Computed values

We ran r2SCAN on a neutral Au vacancy (5-fold site) in Sr2MgAu3Ga4 [P-4m2] (30-atom cell) and found that its N(E) within ~0.4 eV of EF is 0.449 states/eV per atom.